Calculated properties

HCl-modified (5.2 nm⁻²) reconstructed a-InGaZnO₄ surface with OH, recoil ejection of H2O from the surface, kick along the outward normal to the group H2O as a whole, which has no covalent bonds to the surface and whose O lies 1.08 Å below the highest atom, 1.16 nm² cell at 0 K, one trajectory after a recoil of 1.122 eV by r²SCAN molecular dynamics (remark: may be off, as the trajectory didn't conserve energy well; a learned potential made the glass) → instantaneous restoring force experienced by the H₂O moiety at time 16.3 fs 0.66 eV/Å, instantaneous restoring force experienced by the H₂O moiety at time 34.3 fs 0.42 eV/Å, instantaneous restoring force experienced by the H₂O moiety at time 55.3 fs 0.21 eV/Å, instantaneous restoring force experienced by the H₂O moiety at time 79.3 fs 0.15 eV/Å, instantaneous restoring force experienced by the H₂O moiety at time 106.3 fs 0.06 eV/Å, instantaneous restoring force experienced by the H₂O moiety at time 134.8 fs 0.06 eV/Å